bare TiN(100) versus amorphous SiO2 with 4.1 OH per nm², initial uptake of MoCl5 after the inhibitor acetic acid (100 Pa; a layer with a one-molecule gap in each cell wherever it stays), 10 Pa precursor partial pressure by transition-state theory on r2SCAN+rVV10 (no better than guessing on published processes) (remark: this method missed its lab check on sticking probabilities; first steps on ideal surfaces, not a film's selectivity; one patch of a glass that a learned potential made; the slab has a lower form; this approach missed its lab check on selectivity; uptake on TiN(100) is rough) -> log10 of the uptake rate on TiN(100) over that on SiO2 (250 °C) 6.4